{"formula": "CsLaPbF6 (cesium lanthanum lead fluoride)", "sg": "P3, no. 143", "xc": "DSH", "calculated maximum gap around the Fermi energy [eV]": 8.686, "calculated gap between the highest occupied and lowest unoccupied levels [eV]": 8.686}
{"formula": "Ti2FeAl3 intermetallic", "sg": "P63/mmc, no. 194", "case": "(10-10) surface, 8.7 Å thin film", "xc": "r2SCAN meta-GGA", "remark": "doubtful", "work function [eV]": 3.99}
{"formula": "Rb2MnI6 (rubidium manganese iodide)", "sg": "Fm-3m, no. 225", "case": "neutral Rb interstitial, 36 atoms per supercell, pure elements as reference", "xc": "PET-OMat-S (machine-learned potential)", "defect formation energy [eV]": -1.99}
{"formula": "YAgSn2S4 (yttrium silver tin sulfide)", "sg": "P2/m, no. 10", "xc": "DFT (PBEsol)", "remark": "doubtful", "electron effective mass [m_e]": 0.33}